* free-standing β-Ga2O3 (100) slab (C2/m phase) with 6 cation layers, clean 2×1 slab cell, 1 In replacing Ga per 35 Å² cell, dopants in the surface cation layer, indices w.r.t. the 12.2 × 3.0 × 5.8 Å cell: r2SCAN+rVV10 (remark: not checked against measurements) effective coordination number averaged over In sites 5.0, average bond length around indium 2.108 Å, mean QTAIM charge of In 1.95 e, mean bond-vector change far from the dopant atoms 0.00 Å